Simulation summary

* Ru(0001) slab with an ordered (2×2) overlayer of O adatoms in threefold hcp positions (¼ monolayer), surface Ru atom (bonded to O and 9 Ru, and to Br of the adsorbate; 1.1 Å below the adsorbate-free surface's top heavy atom; one of 3 alike) beside reacted TiBr4 (split into Br3Ti (on O and Ru) and Br (on Ru)), adsorbed at an areal density of 0.99/nm²: r2SCAN+rVV10 (remark: other products may be lower) Ru–O bond length 2.00 angstrom, smallest bonded Ru–Ru distance 2.59 angstrom, d_max(Ru–Ru) 2.82 angstrom, Ru–Br bond length to the adsorbate 2.60 angstrom